Computed values

Si in place of one Rh atom 0.5 Å below the Si-terminated MnP-type RhSi(011) surface, axes b < a < c, Si relaxes off the site / r2SCAN+rVV10 on rescaled rev-vdW-DF2 geometries (remark: the same calculation in rev-vdW-DF2 missed its lab check on pure metals; reference state: a whole plane shifted sideways, so it may depend on the slab's size) / E_seg (vs. equivalent site 3.3 Å deep, negative when this site is preferred): -0.57 eV
molybdenite (molybdenum disulfide) [P6₃/mmc], Nb_Mo-Hᵢ associate, 2H polytype, at the measured lattice, charge 0, Cs symmetry / HSE06 (remark: the structure may be metastable in r2SCAN) / length of the defect's H-S bond: 1.355 angstrom
adsorbate-free Rh(111), F atom (bonded to C; one of 6 alike) of intact adsorbed hexafluoroacetylacetone (enol), coverage 1.01 per nm² / r2SCAN+rVV10 / d(F–C): 1.34 angstrom / height above the topmost non-hydrogen atom of the adsorbate-free surface: 2.9 angstrom
amorphous InGaZnO₄ quenched at 270 K/ps, O atom (bonded to 1 In, 1 Ga and 2 Zn; 3.50 Å from the defect) at interstitial H (charge +1; as a hydroxyl; nearest metals In at 2.4 Å, In at 2.6 Å, Zn at 2.8 Å, Zn at 2.8 Å and Ga at 2.8 Å) / LAK on r2SCAN geometries (remark: such values missed their lab check; a learned potential made the glass) / ¹⁷O QCC (C_Q): 1.38 MHz
one B atom filling a single Cu vacancy 3.5 Å beneath the Al-terminated (001) facet of CuAl₂ (θ) / RPBE on rescaled rev-vdW-DF2 geometries (remark: the same calculation in rev-vdW-DF2 missed its lab check on pure metals) / substitutional impurity formation energy (μ_B set by gaseous BH₃ minus 3/2 H₂, μ_Cu by bulk solid Cu): 0.69 eV
Si at the coincidence boundary between Mo (110) and TiN (001), most stable interstitial site, one solute atom per 0.84 nm², matched at 12:10 surface cells, rotated by 26.2°, TiN strained by -1.9% and -4.1% / r²SCAN (remark: not checked against measurements; an idealized interface, with no sites tried inside the TiN) / energy change on moving the solute from a substitutional site in bulk Mo to the segregation site: -1.51 eV
amorphous 2:1:1 indium-gallium-zinc oxide, O atom (neighbours Ga at 1.82 Å (which has 4 O), Zn at 1.94 Å (3 O), Zn at 1.95 Å (5 O); 2.73 Å from the defect) at interstitial H (charge -1; as H on metal; nearest metals Zn at 1.6 Å, Ga at 1.8 Å, In at 3.0 Å, In at 3.2 Å and Zn at 3.3 Å) / r2SCAN ΔSCF (remark: not checked against measurements; a learned potential made the glass; usually not the lowest form at this charge; without the cell's charged background, about 0.2 eV higher per unit of positive charge) / ΔBE(O 1s) relative to the O mean in the defect-free film: -0.55 eV
the reaction Ti(CH3)2(Cp)* → Ti(CH3)2* + (Cp)* on Si-terminated C54-TiSi2(111) / optB88-vdW//rev-vdW-DF2 (remark: the same calculation in rev-vdW-DF2 missed its lab check; the path may rise further; only an estimate, as no saddle converged) / transition-state energy relative to the adsorbed reactant: 1.08 eV
TiF₄ on H-covered Ru(0001) (θ_H = 1 ML, fcc hollows), coverage 0.99 per nm², intact / r2SCAN+rVV10 / net charge of the adsorbed species by Bader partitioning: -0.05 e / work function shift upon adsorption: 0.04 eV
the reaction BN* → B* + N* on Al/Rh-terminated RhAl(110) / rev-vdW-DF2 (remark: not checked against measurements) / ΔrE for separately adsorbed species: 0.94 eV
amorphous 1:1:2 indium-gallium-zinc oxide, In atom (bonded to 6 O; to 5 O without the defect; 3.14 Å from the defect) at interstitial H (charge -1; as a hydroxyl; nearest metals Ga at 2.3 Å, Zn at 2.4 Å, Zn at 2.5 Å, Ga at 2.6 Å and In at 2.8 Å) / r²SCAN (remark: such values missed their lab check, which had only other elements; a learned potential made the glass; metals trap two of the electrons, and in HSE06 such forms are almost never as stable as charge +1; includes a lasting rearrangement of the glass; the sign means little, as η is near 1) / ¹¹⁵In nuclear quadrupole coupling constant (C_Q): -152 MHz / quadrupolar asymmetry parameter ηQ: 0.97
hexagonal SiC (4H, P6₃mc) containing 7.6×10²⁰ Sn atoms/cm³ in place of 1.56% of the Si atoms, periodic array of neutral dopants, site beside 4 C (hexagonal), at the undoped r2SCAN lattice, a competing form, moved to the site beside 4 C (quasi-cubic), site symmetry 3m / r²SCAN (remark: not checked against measurements) / excess energy over the preferred structure with the dopant on a site of 3m symmetry: 0.04 eV / average Sn nearest-neighbor distance: 2.085 angstrom / min. NN distance of Sn: 2.084 angstrom / largest distance from Sn to a nearest neighbor: 2.087 angstrom / magnitude of the Sn off-centring from the lattice site: 0.01 angstrom
RuAl(110) with 9.0 F per nm² on its terrace, etch step *AlF2 + *F → AlF3(g) (the Al is an adatom, and takes F from the terrace), 1.00 nm² cell / r2SCAN+rVV10 (remark: other bonds change too; r2SCAN+rVV10's magnetism here may be an artefact) / transition-state Bader charge of the reacting Ru atom: -1.59 e / transition-state Bader charge of the reacting F atom: -0.87 e
polar Pca2₁ phase of ZrO₂ with 12.5 cat.% Gd and compensating vacancies on 3.12% of O sites, (001) film at 0% biaxial strain, one quasi-random Zr28Gd4O62 cell, single domain, axis 1 the long one and 3 along the polarization as counted from fluorite / LDA (remark: not checked against measurements; a more distorted form of the stress-free polar phase is lower) / stiffness matrix element C44: 65 GPa / stiffness matrix element C55: 64 GPa / stiffness matrix element C66: 96 GPa
reaction ZnBr(g) → Zn(g) + Br(g) / B2GP-PLYP-D3(BJ)//ωB97X-D3(BJ) (remark: not checked against measurements) / BDE at 0 K: 1.63 eV
gas-phase reaction Mn2(CO)10 → 2 Mn(CO)5 / ωB97M-V//PBE0-D3(BJ) (remark: not checked against measurements; unsure, as CCSD(T) disagrees; the dimer is a loose pair) / dissociation enthalpy at 298 K: 158.8 kJ mol⁻¹ / reaction Gibbs energy, ΔrG, at T = 298 K and p = 1 bar: 93 kJ mol⁻¹ / reaction Gibbs energy, ΔrG, at T = 500 K and p = 1 bar: 46 kJ mol⁻¹ / reaction Gibbs energy, ΔrG, at T = 700 K and p = 1 bar: 0.0 kJ mol⁻¹
LiRuSn₄ [I4/mcm], r2SCAN structure / r²SCAN / areal ballistic conductance for transport normal to the (001) plane: 0.462 ×10¹⁵ S/m² / areal ballistic conductance for transport normal to the (100) plane: 0.283 ×10¹⁵ S/m² / areal ballistic conductance for transport normal to the (110) plane: 0.276 ×10¹⁵ S/m² / areal ballistic conductance for transport normal to the (101) plane: 0.364 ×10¹⁵ S/m² / areal ballistic conductance for transport normal to the (111) plane: 0.334 ×10¹⁵ S/m²
the gas-phase reaction C2H6 → C2H5 + H / r2SCAN-D4//PBE0-D3(BJ) (remark: not checked against measurements) / molar enthalpy of reaction at 298 K: 399.5 kJ mol⁻¹
nickel monoaluminide [Pm3̄m], Ta_Al / LAK + defect scattering theory (remark: not checked against measurements) / residual resistivity per atomic percent in the dilute limit: 8.24 μΩ cm per at.%
yttrium aluminum garnet (YAG), Taᵢ, in the growth that favours it most, with chemical potentials relative to the elements of 0 eV for Ta / r2SCAN with HSE06 band edges (remark: a lower state may be missing; not checked against measurements) / formation energy in the +2 charge state with the Fermi level at the valence band maximum: -0.18 eV / formation energy in the +1 charge state with the Fermi level at the valence band maximum: 4.90 eV / formation energy in the 0 charge state with the Fermi level at the valence band maximum: 10.59 eV / formation energy in the -1 charge state with the Fermi level at the valence band maximum: 16.19 eV
wurtzite Ga₀.₇₅Sc₀.₂₅N alloyed with Y at 12.5% of the cation sites, stress-free, one quasi-random Ga30Sc12Y6N48 cell, single domain / HSE06 (remark: not checked against measurements) / 33 component of the piezoelectric stress tensor e: 2.15 C/m² / 31 component of the piezoelectric stress tensor e: -0.60 C/m² / 15 component of the piezoelectric stress tensor e: -0.24 C/m² / e31,f: -1.88 C/m²
Si₄₂C₁₀O₆₄ model of amorphous silicon oxycarbide containing 9 at.% carbon and no hydrogen, one Ne atom / r2SCAN on r2SCAN+rVV10 geometries (remark: not checked against measurements; the glass is a bond-switching model; in some cells the top is approximate, as no saddle converged) / activation energy for permeation, from the gas phase to the top of the easiest path through the glass (median of 5 cells): 0.25 eV / median Ea for diffusion (highest transition state on the easiest route through the glass vs. the most stable site, n = 5 cells): 0.31 eV
the reaction cyclo[CH2CH2CH2CH2CH2CH2]* → cyclo[CH2CH2CH2CH2CH2CH]* + H* on Al-terminated Al3Ti(110) / RPBE//rev-vdW-DF2 (remark: the reactant is unbound in this method, so this means little) / transition-state energy relative to the adsorbed reactant: 1.93 eV
gaseous WF5(SH), name: pentafluoro(sulfanyl)tungsten / r2SCAN-D4//ωB97X-D3(BJ) (remark: not checked against measurements) / IP_vert: 10.87 eV / adiabatic ionization potential: 9.94 eV / electron affinity at the fixed neutral geometry: 2.43 eV / adiabatic electron affinity Eea: 2.91 eV / anion vertical detachment energy: 3.30 eV